Compound & Space group & System & Functional & Remark & Surface energy [J/m2] & observed \\
\hline
phenacite-type germanium nitride & - & (0001) slab, 6.2-Å-thick slab & PET-MAD-S 1.6 (machine-learned potential) & - & 2.18 & - \\
211 MAX phase vanadium aluminum carbide & - & (11$\bar{2}$0) slab, 7.2-Å-thick slab & PET-OMat-S (machine-learned potential) & - & 2.83 & - \\
SrLaGaO4 & I4mm & (100) surface, 3.8 Å film & DFT (PBE) & doubtful: it includes the strain energy of another functional's geometry & 0.88 & - \\
silica & Pna2$_1$, no. 33 & (100) slab, 12.7-Å-thick slab & DFT (r2SCAN) & doubtful: it includes the strain energy of another functional's geometry & 2.19 & SiO2 (phase not stated): mean surface energy 0.287 J/m² (surface free energy in vacuo) \\
Ni2GaSb & Pmn21 & (100) surface, 7.3 Å film & DFT (PBEsol) & - & 1.36 & - \\
AlGaSb$_2$ & P3m1, no. 156 & (11$\bar{2}$0) slab, 11.0-Å-thick slab & DFT (r2SCAN) & doubtful: it includes the strain energy of another functional's geometry & 0.53 & - \\
MgZnTe2 & Pmc21 & (110) surface, 3.9 Å film & PET-OMat-S (machine-learned potential) & - & 0.21 & - \\
CaSn & Cmcm & (100) surface, 9.6 Å film & PET-MAD-S 1.6 (machine-learned potential) & - & 0.97 & - \\
Zn$_2$Ca$_2$S$_3$Se & P3m1, no. 156 & (11$\bar{2}$0) slab, 4.2-Å-thick slab & DFT (r2SCAN) & doubtful: it includes the strain energy of another functional's geometry & 0.23 & - \\
Ti2HfCN2 & I4/mmm & (110) surface, 4.4 Å film & DFT (r2SCAN) & - & 1.59 & - \\
O2-lithium cobalt oxide & - & (11$\bar{2}$0) slab, 5.6-Å-thick slab & PBE+U & doubtful: it includes the strain energy of another functional's geometry & 2.34 & - \\
GaAl3N3P & P3m1 & (11-20) surface, 8.2 Å film & MACE-MPA-0 (machine-learned potential) & - & 1.06 & - \\